Relaxed structures from a DFT study of OH2 on S's site in free-standing monolayer 2H-MoS2

They can include metastable forms and reference structures, such as a clean host or a free molecule. Learned potentials proposed many of the starting structures, and made any amorphous part.

A slab (H2Mo36OS71, charge +1, net moment 1 μB), relaxed in r2SCAN+rVV10:
110
Lattice="19.0338 0 0 -9.5169 16.4837 0 0 0 19" pbc="T T F"
S -0.025 1.813 7.625
S 9.51 1.836 7.73
S 12.683 1.836 7.71
S 15.845 1.844 7.674
S -1.61 4.573 7.669
S 1.613 4.59 7.666
S 7.927 4.58 7.746
S 11.094 4.582 7.726
S 14.26 4.582 7.705
S -3.183 7.325 7.702
S 0 7.33 7.689
S 3.189 7.316 7.725
S 6.349 7.318 7.743
S 9.513 7.326 7.736
S 12.679 7.328 7.72
S -4.768 10.075 7.719
S -1.59 10.074 7.705
S 1.592 10.069 7.711
S 4.766 10.068 7.727
S 7.934 10.07 7.735
S 11.098 10.073 7.731
S -6.356 12.824 7.734
S -3.178 12.824 7.719
S -0.002 12.823 7.713
S 3.176 12.818 7.713
S 6.354 12.815 7.722
S 9.524 12.819 7.735
S 7.953 15.55 7.697
S -7.924 15.566 7.734
S -1.598 15.578 7.733
S 1.582 15.571 7.715
S 4.759 15.565 7.7
S 3.193 1.847 7.78
S 6.329 1.845 7.765
S 4.773 4.561 7.766
S -4.774 15.582 7.75
Mo -0.002 0.016 9.233
Mo 15.875 0.01 9.239
Mo 17.445 2.736 9.199
Mo 1.524 2.761 9.154
Mo -0.009 5.481 9.223
Mo 3.158 -0.002 9.33
Mo 6.341 0.002 9.305
Mo 9.519 0 9.281
Mo 12.695 0.003 9.263
Mo 7.939 2.75 9.303
Mo 11.107 2.749 9.279
Mo 14.279 2.748 9.26
Mo 3.179 5.488 9.288
Mo 6.35 5.496 9.313
Mo 9.519 5.496 9.294
Mo 12.688 5.495 9.275
Mo 15.859 5.486 9.253
Mo -1.588 8.234 9.253
Mo 1.585 8.232 9.263
Mo 4.76 8.241 9.289
Mo 7.933 8.243 9.296
Mo 11.103 8.242 9.287
Mo 14.273 8.238 9.27
Mo -3.173 10.984 9.269
Mo 0 10.984 9.263
Mo 3.174 10.987 9.272
Mo 6.347 10.99 9.286
Mo 9.517 10.989 9.292
Mo 12.685 10.988 9.285
Mo -4.761 13.729 9.286
Mo -1.587 13.735 9.276
Mo 1.589 13.736 9.268
Mo 4.765 13.739 9.267
Mo 7.934 13.741 9.28
Mo 11.097 13.744 9.299
Mo 4.768 2.756 9.358
O -0.035 1.831 10.41
S 9.536 1.827 10.843
S 12.703 1.83 10.823
S 15.897 1.837 10.792
S -1.573 4.542 10.779
S 1.553 4.54 10.781
S 11.113 4.577 10.84
S 14.282 4.576 10.82
S -3.167 7.315 10.814
S -0.008 7.301 10.801
S 3.16 7.327 10.836
S 9.522 7.328 10.85
S 12.696 7.324 10.835
S -4.754 10.067 10.83
S -1.584 10.061 10.816
S 1.581 10.065 10.82
S 4.754 10.078 10.839
S 7.929 10.077 10.848
S 11.105 10.071 10.846
S -6.347 12.816 10.846
S -3.166 12.808 10.831
S 0.004 12.814 10.823
S 3.176 12.823 10.824
S 6.342 12.83 10.835
S 9.509 12.822 10.847
S -7.978 15.594 10.846
S -1.577 15.559 10.842
S 1.598 15.566 10.825
S 4.777 15.58 10.81
S 7.942 15.605 10.807
S 6.388 1.828 10.875
S 4.757 4.606 10.878
S 7.945 4.582 10.862
S 6.345 7.338 10.856
S -4.75 15.529 10.855
S 3.404 1.671 11.139
H 2.245 2.361 11.326
H -0.138 1.831 11.375

A slab (H2Mo36OS71, charge +2), relaxed in HSE06:
110
Lattice="18.902 0 0 -9.451 16.3696 0 0 0 19" pbc="T T F"
S -0.01 1.825 7.292
S 9.452 1.825 7.346
S 12.598 1.826 7.336
S 15.741 1.839 7.312
S -1.599 4.545 7.321
S 1.583 4.535 7.343
S 11.023 4.554 7.347
S 14.166 4.555 7.339
S -3.161 7.274 7.341
S -0.004 7.271 7.338
S 12.594 7.278 7.348
S -4.734 10.002 7.348
S -1.581 9.999 7.341
S 1.575 9.996 7.342
S 4.728 9.997 7.348
S -3.157 12.727 7.346
S -0.004 12.729 7.34
S 3.151 12.728 7.338
S 6.307 12.727 7.342
S -7.892 15.444 7.338
S 7.894 15.448 7.323
S -4.732 15.452 7.349
S -1.582 15.464 7.347
S 1.572 15.462 7.336
S 4.726 15.46 7.326
S 3.15 1.839 7.394
S 6.31 1.829 7.354
S 4.738 4.557 7.36
S 7.879 4.554 7.358
S 3.153 7.263 7.357
S 6.305 7.278 7.356
S 9.45 7.278 7.353
S 7.878 10.001 7.352
S 11.023 10.001 7.352
S -6.31 12.728 7.356
S 9.452 12.723 7.351
Mo 17.318 2.724 8.843
Mo -0.008 0.017 8.858
Mo 6.293 0.004 8.899
Mo 9.452 0.003 8.891
Mo 12.606 0.004 8.88
Mo 15.765 0.011 8.862
Mo 1.512 2.741 8.884
Mo 7.885 2.73 8.905
Mo 11.03 2.733 8.892
Mo 14.178 2.732 8.884
Mo 4.767 2.756 8.917
Mo -0.008 5.441 8.881
Mo 3.144 5.443 8.911
Mo 6.306 5.467 8.912
Mo 9.454 5.461 8.904
Mo 12.598 5.459 8.896
Mo 15.746 5.453 8.889
Mo -1.582 8.177 8.888
Mo 1.57 8.176 8.893
Mo 4.726 8.181 8.903
Mo 7.878 8.187 8.905
Mo 11.025 8.185 8.902
Mo 14.172 8.182 8.896
Mo -3.155 10.908 8.893
Mo -0.003 10.908 8.888
Mo 3.15 10.91 8.891
Mo 6.302 10.913 8.897
Mo 9.449 10.911 8.903
Mo 12.596 10.91 8.903
Mo -4.729 13.635 8.901
Mo -1.579 13.639 8.891
Mo 1.576 13.642 8.884
Mo 4.73 13.644 8.882
Mo 7.879 13.645 8.894
Mo 11.014 13.641 8.906
Mo -6.315 16.334 8.903
O -0.047 1.822 10.036
S 3.141 1.822 10.354
S 9.466 1.817 10.445
S 12.608 1.818 10.434
S 15.771 1.82 10.414
S -1.58 4.516 10.421
S 1.537 4.54 10.449
S 11.031 4.547 10.448
S 14.173 4.546 10.44
S -3.153 7.27 10.441
S -0.01 7.264 10.434
S 3.143 7.275 10.449
S 12.601 7.274 10.448
S -4.726 9.999 10.446
S -1.576 9.997 10.438
S 1.572 10 10.438
S 4.722 10.007 10.445
S -3.147 12.723 10.443
S 0.002 12.73 10.435
S 3.152 12.736 10.432
S 6.298 12.738 10.439
S -7.919 15.471 10.44
S -1.574 15.458 10.439
S 1.582 15.461 10.432
S 4.739 15.47 10.42
S 7.882 15.488 10.42
S 6.329 1.816 10.459
S 4.739 4.572 10.466
S 7.888 4.552 10.456
S 6.304 7.288 10.458
S 9.453 7.278 10.454
S 7.873 10.006 10.452
S 11.024 10.001 10.453
S -6.306 12.726 10.452
S 9.441 12.727 10.452
S -4.724 15.443 10.45
H -0.102 1.834 10.999
H 3.152 1.812 11.708

A slab (H2Mo36OS71, charge +1, net moment 1 μB), relaxed in HSE06:
110
Lattice="18.902 0 0 -9.451 16.3696 0 0 0 19" pbc="T T F"
S 0.01 1.821 7.387
S 6.326 1.806 7.389
S 9.461 1.816 7.413
S 12.606 1.823 7.415
S 15.752 1.837 7.4
S -1.589 4.539 7.41
S 1.587 4.521 7.437
S 11.03 4.55 7.417
S 4.727 4.582 7.39
S 7.882 4.552 7.41
S 14.175 4.551 7.423
S -3.154 7.272 7.429
S -0.002 7.266 7.427
S 3.147 7.268 7.43
S 6.303 7.288 7.414
S 9.454 7.28 7.42
S 12.601 7.278 7.427
S -4.729 10.004 7.435
S -1.58 10.001 7.432
S 1.572 9.999 7.428
S 4.725 10.003 7.424
S 7.877 10.006 7.423
S 11.027 10.005 7.43
S -6.305 12.734 7.44
S -3.161 12.735 7.439
S -0.005 12.73 7.429
S 3.15 12.729 7.421
S 6.306 12.731 7.422
S 9.452 12.728 7.43
S -7.881 15.458 7.438
S -1.584 15.458 7.431
S 1.574 15.459 7.419
S 4.729 15.46 7.41
S 7.897 15.451 7.407
S 3.137 1.828 7.467
S -4.751 15.468 7.456
Mo 15.766 0.009 8.948
Mo 18.891 0.011 8.947
Mo -1.572 2.721 8.933
Mo 4.77 2.757 8.897
Mo 3.118 0.004 9.023
Mo 6.291 0.003 8.98
Mo 9.453 0.002 8.967
Mo 12.607 0.003 8.961
Mo 1.541 2.715 8.988
Mo 7.883 2.728 8.954
Mo 11.031 2.73 8.964
Mo 14.182 2.729 8.967
Mo -0.003 5.434 8.968
Mo 3.145 5.447 8.981
Mo 15.752 5.449 8.976
Mo 6.304 5.468 8.955
Mo 9.454 5.458 8.963
Mo 12.601 5.456 8.972
Mo -1.578 8.177 8.976
Mo 1.574 8.178 8.976
Mo 4.727 8.183 8.971
Mo 7.876 8.187 8.969
Mo 11.025 8.184 8.975
Mo 14.175 8.181 8.979
Mo -3.154 10.911 8.983
Mo -0.001 10.91 8.977
Mo 3.15 10.912 8.972
Mo 6.302 10.914 8.972
Mo 9.448 10.911 8.978
Mo 12.597 10.912 8.985
Mo -4.736 13.643 8.993
Mo -1.578 13.642 8.98
Mo 1.576 13.642 8.97
Mo 4.73 13.644 8.964
Mo 7.878 13.645 8.974
Mo 11.015 13.637 8.987
O -0.038 1.815 10.126
S 6.293 1.836 10.5
S 9.452 1.823 10.511
S 12.605 1.818 10.512
S 15.775 1.818 10.499
S -1.571 4.514 10.51
S 1.558 4.537 10.528
S 4.739 4.536 10.5
S 7.876 4.547 10.502
S 11.023 4.546 10.516
S 14.173 4.543 10.52
S -3.151 7.268 10.525
S -0.003 7.26 10.518
S 3.152 7.272 10.522
S 6.303 7.274 10.516
S 9.448 7.271 10.518
S 12.598 7.272 10.525
S -4.728 9.999 10.53
S -1.575 9.998 10.525
S 1.576 10 10.522
S 4.726 10.003 10.519
S 7.872 10 10.522
S 11.021 9.998 10.528
S -6.31 12.727 10.538
S -3.15 12.73 10.532
S 0.003 12.733 10.523
S 3.154 12.735 10.516
S 6.298 12.735 10.518
S 9.439 12.723 10.529
S -7.924 15.455 10.526
S -4.722 15.461 10.541
S -1.573 15.466 10.522
S 1.581 15.464 10.513
S 4.738 15.469 10.503
S 7.879 15.483 10.508
S 2.993 1.769 10.697
H -0.086 1.816 11.089
H 2.07 1.304 11.613

A slab (H2Mo36OS71, charge +1, net moment 1 μB), relaxed in HSE06:
110
Lattice="18.902 0 0 -9.451 16.3696 0 0 0 19" pbc="T T F"
S 3.207 1.795 7.446
S 1.583 4.608 7.445
S 6.323 1.815 7.507
S 9.461 1.82 7.526
S 12.61 1.825 7.543
S 4.741 4.556 7.503
S 7.888 4.55 7.52
S 11.033 4.551 7.538
S -0.012 7.271 7.529
S 3.159 7.296 7.506
S 6.31 7.284 7.52
S 9.457 7.279 7.535
S 12.602 7.274 7.547
S -4.731 10 7.546
S -1.581 10 7.535
S 1.575 10.007 7.523
S 4.732 10.012 7.526
S 7.883 10.007 7.538
S 11.026 10.004 7.547
S -3.156 12.728 7.536
S 0 12.732 7.529
S 3.158 12.737 7.53
S 6.311 12.736 7.543
S -4.736 15.452 7.531
S -1.573 15.458 7.524
S 1.584 15.464 7.531
S 4.743 15.47 7.546
S -0.009 1.813 7.609
S 15.771 1.845 7.572
S -1.604 4.507 7.561
S 14.177 4.547 7.559
S -3.157 7.262 7.551
S -6.315 12.732 7.552
S 9.452 12.731 7.559
S -7.925 15.455 7.562
S 7.908 15.462 7.572
Mo 1.667 2.781 8.925
Mo 4.739 2.725 9.041
Mo 3.154 5.471 9.04
Mo 3.131 0.004 9.068
Mo 6.301 0.005 9.067
Mo 9.453 0.001 9.074
Mo 12.605 0.003 9.087
Mo 15.764 0.007 9.104
Mo 7.88 2.729 9.068
Mo 11.026 2.73 9.084
Mo 14.167 2.733 9.111
Mo 17.319 2.729 9.142
Mo -0.006 5.438 9.066
Mo 6.307 5.46 9.06
Mo 9.452 5.457 9.08
Mo 12.598 5.458 9.099
Mo 15.748 5.452 9.114
Mo -1.577 8.182 9.085
Mo 1.579 8.183 9.066
Mo 4.729 8.188 9.067
Mo 7.877 8.185 9.08
Mo 11.026 8.184 9.092
Mo 14.174 8.183 9.096
Mo -3.151 10.912 9.087
Mo 0 10.912 9.076
Mo 3.152 10.914 9.074
Mo 6.302 10.911 9.084
Mo 9.451 10.908 9.099
Mo 12.599 10.911 9.097
Mo -4.729 13.641 9.086
Mo -1.576 13.642 9.076
Mo 1.578 13.643 9.076
Mo 4.731 13.643 9.087
Mo 7.875 13.629 9.111
Mo 11.021 13.64 9.115
Mo 9.447 16.362 9.143
S 3.119 1.842 10.577
S 6.297 1.825 10.609
S 9.444 1.818 10.624
S 12.582 1.815 10.642
S 1.58 4.51 10.576
S 4.724 4.547 10.589
S 7.87 4.546 10.618
S 11.015 4.546 10.637
S -3.148 7.284 10.646
S 0.01 7.264 10.615
S 3.154 7.269 10.609
S 6.297 7.27 10.618
S 9.445 7.272 10.633
S 12.597 7.278 10.645
S -4.723 10.005 10.641
S -1.569 10.004 10.631
S 1.578 9.998 10.619
S 4.721 9.997 10.623
S 7.87 9.994 10.637
S 11.026 9.998 10.646
S -6.292 12.728 10.646
S -3.147 12.736 10.631
S 0.001 12.732 10.623
S 3.148 12.729 10.626
S 6.287 12.716 10.642
S -4.731 15.474 10.616
S -1.579 15.465 10.619
S 1.572 15.459 10.626
S 4.724 15.458 10.639
S 15.723 1.821 10.66
S -1.558 4.558 10.652
S 14.162 4.554 10.658
S 9.45 12.714 10.658
S 7.863 15.432 10.66
S -7.859 15.469 10.653
O -0.288 1.651 10.795
H 0.511 2.106 11.124
H 18.083 1.352 11.555

A slab (H2Mo36OS71, net moment 2 μB), relaxed in HSE06:
110
Lattice="18.902 0 0 -9.451 16.3696 0 0 0 19" pbc="T T F"
S 12.582 1.816 7.44
S 15.707 1.808 7.383
S -1.573 4.596 7.407
S 14.172 4.555 7.446
S 6.291 12.715 7.441
S 9.457 12.722 7.446
S -7.834 15.436 7.412
S 7.851 15.425 7.388
S 4.713 15.45 7.438
S 0.021 1.828 7.523
S 6.288 1.825 7.485
S 9.441 1.818 7.463
S 3.117 1.857 7.526
S 1.595 4.496 7.524
S 4.725 4.544 7.496
S 7.871 4.547 7.474
S 11.021 4.548 7.457
S -3.151 7.287 7.453
S 0.01 7.265 7.474
S 3.152 7.26 7.483
S 6.3 7.269 7.473
S 9.451 7.273 7.463
S 12.602 7.278 7.456
S -4.722 10.003 7.459
S -1.574 10 7.462
S 1.574 9.995 7.466
S 4.722 9.993 7.463
S 7.876 9.996 7.457
S 11.031 10 7.456
S -6.289 12.722 7.453
S -3.151 12.732 7.462
S -0.005 12.727 7.461
S 3.142 12.722 7.453
S -4.729 15.471 7.475
S -1.583 15.461 7.467
S 1.564 15.455 7.453
Mo 17.259 2.765 8.888
Mo 9.452 16.294 8.897
Mo 3.145 0.007 9.023
Mo 6.3 -0.001 9.023
Mo 15.755 -0.001 8.965
Mo 7.878 2.728 9.021
Mo 11.025 2.726 9.002
Mo 14.168 2.721 8.975
Mo 0.008 5.446 9.021
Mo -3.149 5.465 8.99
Mo 6.306 5.458 9.031
Mo 9.454 5.456 9.012
Mo 12.601 5.457 8.999
Mo -4.724 8.185 9.006
Mo -1.577 8.182 9.01
Mo 1.576 8.183 9.022
Mo 4.728 8.184 9.02
Mo 7.879 8.185 9.012
Mo 11.029 8.184 9.007
Mo -6.298 10.911 9.006
Mo -3.149 10.911 9.009
Mo -0.001 10.909 9.011
Mo 3.148 10.91 9.009
Mo 6.3 10.91 9.002
Mo 9.453 10.909 8.999
Mo -7.865 13.635 8.991
Mo -4.727 13.638 9.011
Mo -1.577 13.639 9.011
Mo 1.573 13.638 9.004
Mo 4.723 13.635 8.99
Mo 7.867 13.635 8.977
Mo -0.002 16.367 9.009
Mo 3.145 16.367 8.99
Mo 1.568 2.724 9.125
Mo 4.733 2.735 9.053
Mo 3.162 5.458 9.051
S 12.61 1.815 10.539
S 15.783 1.817 10.501
S -1.577 4.505 10.532
S 14.18 4.536 10.531
S 3.154 12.735 10.549
S 6.303 12.738 10.54
S 9.446 12.737 10.531
S -7.911 15.472 10.534
S 1.581 15.458 10.549
S 4.736 15.464 10.524
S 7.891 15.484 10.505
S 3.187 1.8 10.602
S 6.321 1.812 10.579
S 9.461 1.815 10.558
S 7.889 4.548 10.57
S 11.034 4.544 10.552
S 1.583 4.588 10.601
S 4.745 4.558 10.596
S -3.153 7.269 10.553
S -0.005 7.273 10.562
S 3.156 7.294 10.578
S 6.309 7.284 10.569
S 9.457 7.277 10.558
S 12.604 7.272 10.552
S -4.725 10.002 10.556
S -1.577 10 10.558
S 1.574 10.007 10.562
S 4.729 10.011 10.558
S 7.879 10.009 10.552
S 11.026 10.005 10.552
S -6.305 12.729 10.553
S -3.152 12.728 10.558
S 0.001 12.73 10.556
S -4.729 15.453 10.564
S -1.571 15.454 10.563
O 0.299 1.982 10.998
H -0.108 2.714 11.484
H 0.856 1.491 11.617

A slab (H2Mo36OS71), relaxed in HSE06:
110
Lattice="18.902 0 0 -9.451 16.3696 0 0 0 19" pbc="T T F"
S 0.017 1.824 6.231
S 3.156 1.849 6.293
S 15.777 1.848 6.294
S -1.574 4.533 6.292
S 1.608 4.532 6.292
S 0.017 7.281 6.332
S -7.885 15.463 6.292
S -4.71 15.467 6.332
S 4.742 15.466 6.332
S 7.918 15.462 6.293
S 6.315 1.832 6.351
S 9.467 1.83 6.365
S 12.62 1.833 6.352
S 4.747 4.556 6.351
S 7.893 4.555 6.37
S 11.041 4.555 6.371
S 14.187 4.556 6.352
S -3.14 7.276 6.351
S 3.172 7.276 6.35
S 6.32 7.281 6.37
S 9.467 7.281 6.377
S 12.614 7.281 6.37
S -4.714 10.007 6.364
S -1.562 10.008 6.352
S 1.594 10.008 6.352
S 4.747 10.006 6.363
S 7.894 10.006 6.369
S 11.041 10.007 6.37
S -6.292 12.736 6.35
S -3.137 12.736 6.352
S 0.016 12.738 6.353
S 3.169 12.736 6.352
S 6.324 12.735 6.35
S 9.467 12.731 6.351
S -1.559 15.469 6.353
S 1.591 15.47 6.353
Mo 3.133 0.025 7.844
Mo 15.801 0.023 7.844
Mo 0.016 0.067 7.798
Mo -1.504 2.703 7.796
Mo 1.538 2.704 7.799
Mo 0.018 5.425 7.844
Mo 6.306 0.011 7.891
Mo 9.467 0.007 7.904
Mo 12.629 0.011 7.892
Mo 4.719 2.734 7.885
Mo 7.885 2.734 7.911
Mo 11.049 2.734 7.912
Mo 14.215 2.735 7.887
Mo -3.124 5.443 7.885
Mo 3.156 5.443 7.885
Mo 6.311 5.459 7.913
Mo 9.467 5.461 7.922
Mo 12.623 5.459 7.914
Mo -4.705 8.185 7.911
Mo -1.558 8.179 7.891
Mo 1.591 8.179 7.89
Mo 4.738 8.185 7.91
Mo 7.891 8.191 7.922
Mo 11.043 8.191 7.922
Mo -6.288 10.925 7.91
Mo -3.135 10.918 7.903
Mo 0.016 10.915 7.898
Mo 3.168 10.918 7.903
Mo 6.32 10.925 7.91
Mo 9.467 10.925 7.913
Mo -1.562 13.649 7.899
Mo 1.595 13.649 7.899
Mo -7.871 13.667 7.884
Mo -4.719 13.654 7.891
Mo 4.751 13.653 7.891
Mo 7.904 13.665 7.885
S 3.068 1.822 9.391
S 6.287 1.822 9.444
S 12.646 1.822 9.445
S 15.867 1.819 9.391
S -1.506 4.471 9.39
S 1.541 4.471 9.391
S 4.719 4.54 9.445
S 14.215 4.541 9.446
S 0.017 7.238 9.417
S -3.117 7.258 9.443
S 3.15 7.257 9.443
S -1.556 9.998 9.443
S 1.589 9.998 9.443
S -3.143 12.746 9.443
S 0.016 12.737 9.444
S 3.175 12.745 9.443
S -6.297 12.764 9.443
S 6.329 12.763 9.443
S 9.468 12.763 9.445
S -4.748 15.488 9.418
S -1.57 15.469 9.444
S 1.602 15.469 9.444
S 4.78 15.486 9.418
S -7.907 15.552 9.391
S 7.938 15.55 9.391
S 9.466 1.822 9.456
S 7.884 4.547 9.464
S 11.049 4.548 9.465
S 6.308 7.277 9.464
S 9.467 7.281 9.47
S 12.626 7.278 9.464
S -4.707 10.011 9.455
S 4.739 10.01 9.455
S 7.891 10.018 9.463
S 11.043 10.019 9.464
H -0.852 1.987 11.619
O 0.07 1.812 11.812
H 0.119 1.779 12.769

A slab (H2Mo36OS71, charge -1, net moment 1 μB), relaxed in r2SCAN+rVV10:
110
Lattice="19.0338 0 0 -9.5169 16.4837 0 0 0 19" pbc="T T F"
S 3.257 1.778 7.53
S 1.583 4.678 7.531
S 6.389 1.809 7.571
S 9.535 1.824 7.592
S 12.693 1.832 7.615
S 4.783 4.593 7.56
S 7.958 4.585 7.579
S 11.126 4.586 7.615
S -0.02 7.319 7.638
S 6.364 7.346 7.58
S 9.541 7.34 7.611
S 12.705 7.331 7.645
S 3.175 7.376 7.572
S -1.602 10.063 7.643
S 1.57 10.078 7.607
S 4.762 10.092 7.593
S 7.948 10.089 7.615
S 11.115 10.084 7.645
S -3.189 12.811 7.643
S -0.015 12.811 7.617
S 3.161 12.818 7.603
S 6.347 12.824 7.616
S -4.774 15.553 7.638
S -1.59 15.55 7.607
S 1.579 15.558 7.602
S 4.747 15.561 7.611
S 15.865 1.835 7.668
S -1.595 4.512 7.694
S 14.294 4.583 7.656
S -3.168 7.302 7.667
S -4.761 10.071 7.658
S -6.364 12.836 7.667
S 9.53 12.834 7.656
S -7.993 15.593 7.694
S 7.936 15.568 7.669
S 0.029 1.848 7.775
Mo 4.808 2.738 9.106
Mo 7.949 2.748 9.135
Mo 1.788 2.863 9.064
Mo 3.189 5.541 9.106
Mo 6.363 5.504 9.119
Mo 4.769 8.256 9.135
Mo 3.17 0.022 9.188
Mo 6.355 -0.001 9.158
Mo 11.101 2.745 9.16
Mo 14.251 2.742 9.199
Mo -3.16 5.475 9.231
Mo 0.019 5.481 9.188
Mo 9.526 5.498 9.154
Mo 12.694 5.495 9.194
Mo -4.755 8.238 9.212
Mo -1.585 8.238 9.205
Mo 7.939 8.247 9.154
Mo 11.11 8.246 9.188
Mo 1.591 8.25 9.158
Mo -6.346 10.994 9.212
Mo -3.175 10.987 9.204
Mo -0.005 10.986 9.178
Mo 3.166 10.988 9.155
Mo 6.342 10.988 9.16
Mo 9.52 10.992 9.194
Mo -4.761 13.739 9.204
Mo -1.591 13.733 9.178
Mo 1.577 13.731 9.161
Mo 4.741 13.727 9.164
Mo 7.915 13.717 9.199
Mo -7.941 13.756 9.232
Mo -0.003 16.479 9.154
Mo 3.156 16.473 9.164
Mo 6.304 16.46 9.193
Mo 17.403 2.69 9.277
Mo 9.445 16.473 9.277
H 0.947 2.378 10.382
O -0.489 1.549 10.714
S 6.365 1.844 10.691
S 9.511 1.831 10.704
S 12.651 1.817 10.727
S 3.226 1.878 10.684
S 1.653 4.601 10.684
S 4.777 4.589 10.652
S 7.928 4.582 10.688
S 11.09 4.573 10.722
S 0.025 7.322 10.733
S 3.194 7.337 10.692
S 6.347 7.321 10.688
S 9.51 7.322 10.719
S 1.593 10.07 10.719
S 4.756 10.068 10.705
S 7.92 10.065 10.722
S 0.001 12.821 10.727
S 3.158 12.81 10.715
S 6.313 12.795 10.728
S 4.717 15.544 10.732
S -4.749 15.591 10.733
S -1.585 15.574 10.719
S 1.57 15.56 10.715
S 15.766 1.799 10.768
S -1.548 4.548 10.777
S 14.262 4.572 10.762
S -3.164 7.321 10.77
S 12.683 7.323 10.753
S -4.756 10.074 10.764
S -1.578 10.075 10.751
S 11.097 10.069 10.753
S -6.345 12.83 10.77
S -3.166 12.826 10.751
S 9.505 12.812 10.763
S 7.855 15.501 10.768
S -7.938 15.617 10.777
H 18.021 1.247 11.47

A slab (H2Mo36OS71, charge -2), relaxed in r2SCAN+rVV10:
110
Lattice="19.0338 0 0 -9.5169 16.4837 0 0 0 19" pbc="T T F"
S 3.26 1.762 7.42
S 1.571 4.689 7.419
S 6.385 1.807 7.491
S 9.538 1.821 7.523
S 12.707 1.83 7.549
S 0.043 1.855 7.483
S 4.78 4.59 7.462
S 7.958 4.581 7.505
S 6.362 7.347 7.505
S 9.541 7.339 7.546
S 3.172 7.372 7.49
S 1.568 10.079 7.533
S 4.761 10.095 7.522
S 7.95 10.09 7.55
S -0.013 12.812 7.548
S 3.167 12.824 7.538
S 6.353 12.835 7.548
S -1.59 15.548 7.534
S 1.587 15.56 7.539
S 15.912 1.853 7.644
S 11.128 4.585 7.55
S 14.289 4.59 7.592
S -3.17 7.306 7.595
S -0.035 7.317 7.551
S 12.71 7.338 7.584
S -4.756 10.073 7.593
S -1.602 10.063 7.576
S 11.125 10.083 7.584
S -6.36 12.831 7.595
S -3.188 12.811 7.576
S 9.535 12.825 7.591
S -4.783 15.541 7.552
S 4.771 15.574 7.558
S 7.976 15.599 7.643
S -1.615 4.449 7.659
S -8.056 15.605 7.659
Mo 1.717 2.824 8.893
Mo 4.788 2.742 9.011
Mo 3.184 5.522 9.01
Mo 6.354 5.499 9.039
Mo 3.162 0.021 9.091
Mo 7.942 2.744 9.059
Mo 11.106 2.737 9.094
Mo 14.235 2.772 9.137
Mo 0.015 5.475 9.09
Mo 9.521 5.495 9.085
Mo 12.693 5.502 9.131
Mo -1.586 8.234 9.135
Mo 1.584 8.241 9.077
Mo 7.934 8.243 9.085
Mo 11.111 8.245 9.126
Mo 4.762 8.252 9.059
Mo -3.171 10.989 9.14
Mo -0.004 10.987 9.109
Mo 3.165 10.985 9.084
Mo 6.339 10.995 9.094
Mo 9.526 10.986 9.13
Mo -4.765 13.739 9.135
Mo -1.589 13.733 9.109
Mo 1.577 13.73 9.095
Mo 4.749 13.731 9.105
Mo 7.933 13.686 9.136
Mo -3.174 16.48 9.078
Mo -0.006 16.478 9.085
Mo 3.164 16.477 9.105
Mo -0.101 0.219 9.226
Mo -1.445 2.548 9.227
Mo 15.844 5.498 9.17
Mo -4.742 8.245 9.152
Mo -6.332 10.999 9.151
Mo 11.098 13.717 9.17
Mo 6.319 16.468 9.151
H 0.798 2.301 10.142
S 6.34 1.845 10.605
S 9.506 1.829 10.634
S 3.173 1.883 10.559
S 1.632 4.554 10.559
S 4.759 4.578 10.566
S 7.917 4.576 10.613
S 3.183 7.315 10.605
S 6.336 7.314 10.613
S 1.591 10.06 10.645
S 4.752 10.063 10.633
S 3.16 12.808 10.648
S -1.594 15.577 10.646
S 1.57 15.561 10.648
S 12.661 1.818 10.672
S 15.77 1.815 10.724
S -1.535 4.493 10.683
S 11.086 4.572 10.657
S 14.256 4.581 10.704
S -3.155 7.329 10.718
S 0.023 7.299 10.653
S 9.504 7.318 10.651
S 12.686 7.329 10.691
S -4.748 10.078 10.707
S -1.571 10.072 10.684
S 7.917 10.06 10.656
S 11.105 10.067 10.691
S -6.333 12.832 10.718
S -3.165 12.832 10.684
S 0.001 12.82 10.66
S 6.32 12.801 10.671
S 9.51 12.8 10.704
S 4.728 15.549 10.678
S 7.872 15.494 10.723
S -4.77 15.6 10.654
S -7.979 15.652 10.683
O -0.517 1.529 10.896
H 17.92 1.184 11.581
